{"compound": "CsMgH3", "space_group": "No. 166", "system": "(10-11) surface, CsH-terminated, with Cs beneath, from the bulk band edges", "method": "r2SCAN meta-GGA", "electron affinity (EA) [eV]": 0.17}
{"compound": "Tl2Zr3OF12", "space_group": "No. 166", "system": "(01-12) surface, Tl2F2-terminated, with 2 F, Zr, F, TlF2 and F beneath, from the bulk band edges", "method": "HSE06 hybrid DFT", "electron affinity (EA) [eV]": 1.57}